Compound	Symmetry	Case	Method	Result
β-Y2Si2O7(110) slab	-	d_slab = 5.4 Å	PBEsol	avg. NN distance rNN 1.734 angstrom; slab thickness between the outermost nuclei 4.146 angstrom; separation of the closest pair of atoms 1.622 angstrom
ZnSiN2	P3m1	neutral N vacancy (next to 1 Si), 36-atom cell, from the pure elements	PBE	defect formation energy 1.51 eV
HfZrO4	Pmmn	(010) surface, 3.6 Å film	HSE06@PBE	theoretical energy gap 5.53 eV
Ag6ScZr	P-6m2, #187	-	r2SCAN	theoretical energy gap 0.00 eV